## Al(CH3CH(CH2)CH3)(CH2CHCH2) adsorbed on Al-terminated NiAl(100)
optB88-vdW//rev-vdW-DF2 results
remark: the same calculation in rev-vdW-DF2 missed its lab check
E$_{form}$ (ref. Al(s), CH$_{4}$(g), H$_{2}$(g)): 3.10 eV

## hydroxylated (101) face of α-cristobalite SiO$_{2}$ with 4.9 OH nm⁻² present as single silanols, band of the twist of CH2 bonded to C and N (mixed with the wag of CH2 bonded to two C; the higher in wavenumber of 2 such; one mode per cell) at the reacting site after the step O-H* + SiMe3(NC4H8) → O-SiMe2(NC4H8)* + CH4, 1.6 nm² cell
r2SCAN+rVV10 results
remark: the product may have lower forms
assigned motion's contribution to the vibrational band: 57 %

## Ge-Ge bond oxidation of Ge(GeH$_{3}$)$_{3}$-GeH$_{3}$ (germanium cluster model) by peracetic acid with HF in aqueous solution, 3 further explicit waters, etchant at 1 mol/L, its parts already together, one-step oxidation
ωB97M-V/SMD//B3LYP-D4 results
remark: this method missed its lab check
Gibbs free energy of the reactant complex relative to the separated reactants at 25 °C: 16.3 kJ/mol
ΔG of the product complex vs. separated reactants (25 °C): -324.2 kJ/mol

## amorphous ZrO$_{2}$ with one added Ir atom, charge +1, Fermi level at mid-gap, mean over cells' lowest sites
DD-PBE0 on r2SCAN geometries results
remark: not checked against measurements; a learned potential made the glass
solution energy relative to a free Ir atom: -4.33 eV

## SiMe3(NMe2) adsorbed on Ge(100)-(2×1), with one SH and one H on each dimer, and every SH on the same side of the row, coverage 0.78 per nm², intact
r2SCAN+rVV10 results
remark: not checked against measurements; at best metastable, as a reacted form is lower in r2SCAN+rVV10
adsorption energy (negative if bound): -0.55 eV

## gaseous BH2F, name: fluoroborane
binary-encounter-Bethe (BEB) theory on G0W0 levels//ωB97X-D3(BJ) results
remark: not checked against measurements
electron energy at the peak of the ionisation cross section: 93 eV

## NH3 adsorbed on Al/Cu-terminated θ-CuAl2(101)
optB88-vdW//rev-vdW-DF2 results
remark: the same calculation in rev-vdW-DF2 missed its lab check
adsorption energy E$_{ads}$ (negative = bound): -0.84 eV

## hexagonal rhenium (Re) (space group P6$_{3}$/mmc, no. 194), suspended (10$\bar{1}$0)-oriented film, 1.19 nm in thickness,, 10 atomic layers, both faces Re-terminated and cut 0.80 Å above the next layer, 300 K, current along [0001]
DFT-r2SCAN results
remark: not checked against measurements
conductance per unit width in the ballistic limit: 16.3 G₀/nm
ballistic conductance per unit cross-sectional area: 1.06 ×10¹⁵ S/m²
per-area ballistic conductance ratio (G/A)/(G/A)_bulk: 0.698
conductivity normalised by its bulk value at the same constant τ: 0.458

## the gas-phase dissociation BCl2(hmds) → BCl2 + hmds, hmds: bis(trimethylsilyl)amido
B2GP-PLYP-D3(BJ)//ωB97X-D3(BJ) results
remark: not checked against measurements
ΔE$_{diss}$(0 K): 5.66 eV

## bixbyite In2O3 (space group Ia-3), Hf on In's site next to interstitial O, charge 0, spin 1/2, on the In site with 6 O at a mean 2.19 Å, about C1 symmetry, nucleus: O with 1 Hf at 2.07 Å, 1 O at 2.09 Å and 2 In at 2.09 to 2.19 Å, 2.09 Å from the atom with the most spin
DFT-HSE06 results
remark: this charge is never the stable one
oxygen-17 hyperfine interaction tensor eigenvalue closest to zero: -13.2 MHz
¹⁷O principal hyperfine coupling constant (middle by magnitude): -13.8 MHz
largest-magnitude principal value of the ¹⁷O hyperfine tensor: -207 MHz
core correction A$_{1c}$ to the ¹⁷O Fermi-contact hyperfine coupling: 56.1 MHz

## beta-trisilicon tetranitride, C–vacancy defect pair (CSi–VN), on the N site with 3 Si neighbours at a mean 1.73 Å, net spin 1 μB at charge +2 and 0 μB at charge +1
HISS results
remark: one charge is never the lowest (negative U)
ΔQ (+2/+1): 2.89 amu^½ Å
maximum atomic displacement between charge states +2 and +1: 0.36 Å

## vacant O site near the junction of HfO$_{2}$ with the (001) surface of Ge, 1.2 Å into the amorphous HfO2 from interface 1, the upper (001) face of Ge against HfO2, at a site bonded to 1 Ge + 1 Hf
HISS results
remark: one site in one model; shallow levels aren't counted; includes a wider rearrangement of the stack; the defect moves or rebonds away from this site; a lower structure may be missing
q for all E$_{F}$ within the Ge band gap: 2 e

## gas-phase dissociative electron attachment e⁻ + BMe2(OPh) → BMe(OPh)⁻ + CH3
r2SCAN-D4//ωB97X-D3(BJ) results
remark: not checked against measurements
thermochemical onset at 0 K: 3.87 eV

## P on Si's site with added H near the interface of HfO2/SiO2 on Si(001), 3.1 Å into the Si from interface 1, the upper (001) face of Si against SiO2
TASK results
remark: one site in one model; shallow levels aren't counted; the passivant doesn't stay bonded at the defect
q for all E$_{F}$ within the Si band gap: 0.00 e

## amorphous InGaZnO$_{4}$ generated with a cooling rate of 270 K/ps, O atom (bonded to 2 In and 1 Ga; 2.99 Å from the defect) at an O vacancy (charge +2; the missing O was bonded to 1 In and 2 Ga; nearest metals Ga at 2.0 Å, In at 2.1 Å, In at 2.8 Å, Ga at 3.0 Å and Ga at 3.1 Å)
DFT-r2SCAN results
remark: such values missed their lab check; a learned potential made the glass
¹⁷O NMR quadrupolar coupling parameter C_Q: 4.93 MHz
EFG asymmetry parameter η: 0.82

## bare Ru(0001), band of the rock of CH3 bonded to Al (the lower in wavenumber of 2 such; one mode per cell) at the reacting site after the step AlMe2(OiPr) → AlMe(OiPr)* + Me*, 1.0 nm² cell
r2SCAN+rVV10 results
remark: not checked against measurements; the product may have lower forms
IR intensity per cell with the field normal to the surface: 0.2 km/mol

## gaseous MoCl5(py), name: pentachloro(pyridine)molybdenum
ωB97M-V//ωB97X-D3(BJ) results
cation energy change on optimisation from the neutral molecule's geometry: -0.18 eV
change in anion energy upon geometry optimization from the neutral structure: -0.31 eV

## cubic CaAl$_{2}$ (space group Fd$\bar{3}$m, no. 227), O–vacancy defect pair ($\mathrm{O_{i}}$–$\mathrm{V_{Al}}$)
RPBE + defect scattering theory results
remark: not checked against measurements
dilute-limit defect resistivity per at.%: 23.8 μΩ cm per at.%

## gaseous TePhCl⁺, doublet, cation of: chloro(phenyl)tellurium
ωB97X-D3(BJ) results
ZPE: 2.518 eV

## monoclinic hafnium dioxide, Ti substitutional on Hf (TiHf), neutral
PBEsol (partly with r2SCAN force constants) + T-matrix results
remark: not checked against measurements; the host's anharmonic force constants fit less well than usual
f$_{res}$,min from the phonon scattering phase shifts, sharp or broad resonance: 6.0 THz

## Nb_3 cluster on the clean wurtzite ZnO(10$\bar{1}$0) surface, lowest form found, unreacted with the surface
rev-vdW-DF2 results
remark: the same calculation in r2SCAN+rVV10 missed its lab check; rests on an intact structure that is metastable against reacting with the surface; the program warned about an electronic state; the flat form isn't level
E$_{b}$ = (E$_{slab}$ + n E$_{atom}$ − E$_{cluster}$/slab)/n: 5.42 eV

## In-Ga-Zn oxide (amorphous, 1:4:1 metal atomic ratio), O atom (neighbours Ga at 1.95 Å (which has 5 O), Ga at 1.99 Å (5 O), Ga at 2.01 Å (5 O), Ga at 2.08 Å (6 O)), defect-free, quenched sample 2, 1 eV broadening, energy scale calibrated to ZnO's measured peak
r2SCAN with half a core hole results
remark: such values missed their lab check; a learned potential made the glass
O K-edge onset energy (σ = 0.25 Mb): 533.09 eV
E$_{centroid}$ (O K-edge XAS, 528–548 eV): 539.43 eV
energy of the 1st of 2 peaks in the oxygen K-edge X-ray absorption spectrum: 535.0 eV
energy of the 2nd of 2 peaks in the O K-edge XANES: 541.1 eV

## triclinic Ge$_{4}$Se$_{3}$S (space group P$\bar{1}$, no. 2), Pt substitutional on Ge (PtGe), an ordered alloy, on the 2i site with 1 S + 2 Se neighbours at a mean 2.53 Å
DFT-HSE06 results
remark: a further charge may be stable
lowest thermodynamically stable charge state: -2 e

## the reaction CHCHCCHCHCHC* → CHCCHCHCHC* + CH* on Ni/Si-terminated NiSi(010) (axes b < a < c)
RPBE//rev-vdW-DF2 results
remark: the surface itself rearranges; the barrier may be too low, as DFT didn't follow the whole path
activation energy from the adsorbed reactant: 1.17 eV

## chlorine-passivated Si(100)-2×1 surface with a single Cl on every dimer atom, reacted AlMeCl2 (split into AlCl3 (with Cl from the slab, with no bond to the surface) and CH3 (on Si)), coverage 0.85 per nm²
r2SCAN on r2SCAN+rVV10 geometries results
remark: other products may be lower
change in vacuum level on adsorption (after minus before): 0.22 eV

## c-boron nitride, antisite B on the N sublattice (BN), net spin 1 μB at charge +1 and 2 μB at charge 0
HISS results
remark: the spin is unsure; a lower electronic state was found; such values missed their lab check
vertical emission energy for radiative electron capture at charge state +1: 3.42 eV
vertical electron photoionization energy of the defect in charge state 0: 5.96 eV
vertical optical emission energy, defect to valence band, charge 0 before capture: 0.69 eV
optical ionization energy (vertical) for hole detrapping from charge +1: 3.23 eV

## Ir(C5H7O2)(CO)$_{2}$ adsorbed on iridium (100), acac: acetylacetonate
rev-vdW-DF2 results
remark: this method missed its lab check on binding energies
harmonic-oscillator adsorption free energy at 10 Pa, 200 °C: -2.01 eV
harmonic-oscillator adsorption free energy at 10 Pa, 300 °C: -1.70 eV
harmonic-oscillator adsorption free energy at 10 Pa, 400 °C: -1.40 eV

## the gas-phase silylation Ni(dmap)2 + SiH2Cl2 → Ni(SiHCl2)(dmap) + Hdmap, Hdmap: 1-dimethylamino-2-propanol, dmap: 1-dimethylamino-2-propoxide
transition-state theory with Eckart tunneling on PBE0-D3(BJ)//ωB97X-D3(BJ) (ωB97X-V for some structures) results
remark: not checked against measurements; needs a change of spin, so may be far slower; another path, which needs no crossing of spins, may set the rate
log₁₀ k$_{∞}$ at 100 °C (triplet PES, k$_{∞}$ in cm³ molec⁻¹ s⁻¹): -20.3
log₁₀ k$_{∞}$ at 200 °C (triplet PES, k$_{∞}$ in cm³ molec⁻¹ s⁻¹): -19.0
log₁₀ k$_{∞}$ at 300 °C (triplet PES, k$_{∞}$ in cm³ molec⁻¹ s⁻¹): -18.3
log₁₀ k$_{∞}$ at 400 °C (triplet PES, k$_{∞}$ in cm³ molec⁻¹ s⁻¹): -17.7

## amorphous In-Ga oxide (In:Ga = 1:1), O atom (bonded to 3 In and 1 Ga; 3.97 Å from the defect) at an O vacancy (charge +2; the missing O was bonded to 2 In and 1 Ga; nearest metals In at 2.1 Å, In at 2.7 Å, Ga at 3.0 Å, Ga at 3.0 Å and Ga at 3.2 Å)
DFT-r2SCAN results
remark: such values missed their lab check; a learned potential made the glass; includes a lasting rearrangement of the glass
¹⁷O NMR quadrupolar coupling parameter C_Q: 1.68 MHz
EFG asymmetry parameter η: 0.32

## reaction Zr(N(CH3)2)2* → Zr(CH3NCH2)(N(CH3)2)* + H* on Al-terminated D023-ZrAl3(110)
harmonic transition-state theory on RPBE//rev-vdW-DF2 results
remark: the barrier may be too low, as DFT didn't follow the whole path
log10(k$_{f}$/s⁻¹) at 200 °C: 7.6
log10(k$_{f}$/s⁻¹) at 300 °C: 8.5
log10(k$_{f}$/s⁻¹) at 400 °C: 9.1
common logarithm of the rate constant of the back reaction in s⁻¹ per site, at 300 °C and unit coverages: 9.6

## diffusion of the pair of substitutional In and a vacancy on Al sites along the Σ5 (210)[001] symmetric tilt grain boundary in L12 Al3Sc
DFT-r2SCAN results
remark: not checked against measurements
activation energy for migration along [001]: 1.16 eV
activation energy for migration along [1$\bar{2}$0]: 1.16 eV
excess migration barrier over bulk for the easiest direction: 0.01 eV
migration barrier in the easiest direction minus the bulk's, plus the segregation energy: -1.26 eV

## amorphous In-Zn oxide (In:Zn = 2:1), O atom (bonded to 4 In at 2.08 to 2.25 Å), defect-free, quenched sample 8
r2SCAN with semicore states results
remark: such values missed their lab check; a learned potential made the glass
¹⁷O NMR quadrupolar coupling parameter C_Q: -1.71 MHz